Calculations on PbSn4Te5 (space group I4/mmm, tetragonal) with DFT-HSE06 yield a computed direct gap Eg^dir of 0.37 eV and a bandgap calculated with spin–orbit coupling (SOC) of 0.00 eV. With DFT-HSE06, we obtain for PaOBr3 (space group C2/m, monoclinic) a computed direct gap Eg^dir of 3.13 eV.